First-principles data

Within r2SCAN, InGaZnO4 (R3m) with Ce on 11.1% of the In sites (1.4×10²¹ cm⁻³) (crystal with Ga and Zn in separate layers, periodic array of neutral dopants, at the undoped r2SCAN lattice, no spin-orbit coupling) (remark: not checked against measurements; dopant states pin the Fermi level, so the carrier count is an estimate) is found to have a mean energy of the minority-spin Ce f level in the conduction band (above the valence band edge) of 4.48 eV, a bottom of the minority-spin Ce f level in the conduction band (above the valence band edge) of 4.23 eV, a top of the minority-spin Ce f level in the conduction band (above the valence band edge) of 4.93 eV, a filling of the minority-spin Ce f level in the conduction band of 0.0 % and a share on Ce of the minority-spin Ce f level in the conduction band of 91 %.